We ran GGA-PBEsol on B2 PdMn [Pm-3m] (remark: not the ground state) and found that its magnetic moment per atom is 2.23 μB/atom.